Simulation summary

free pair of neutral carbon and krypton atoms, lowest electronic state found, positive if the Kr end is positive / scalar-relativistic r²SCAN / dipole moment at a separation of 0.4 Å: -0.22 D / dipole moment at a separation of 0.45 Å: -0.83 D / dipole moment at a separation of 0.5 Å: -1.29 D / dipole moment at a separation of 0.6 Å: -1.89 D / dipole moment at a separation of 0.7 Å: 0.73 D / dipole moment at a separation of 0.8 Å: 1.57 D
gaseous SiCl2(OCH3)(CH2CH2CH3) / ωB97X-D3(BJ) / permanent dipole moment: 1.22 D